According to r²SCAN+rVV10, a surface Si atom (bonded to 3 Si, and to Ti of the adsorbate; 0.1 Å below the adsorbate-free surface's top heavy atom; one of 2 alike) beside reacted TiBr4 (split into Br3Ti (on Si) and Br (on Si)) on bare Si(100), with buckled dimers (p(2×2)) (coverage 0.85 per nm²) (remark: other products may be lower) has a minimum Si–Si bond length of 2.37 angstrom, a longest Si–Si bond length of 2.43 angstrom and a r(Si_surf–Ti_ads) of 2.74 angstrom.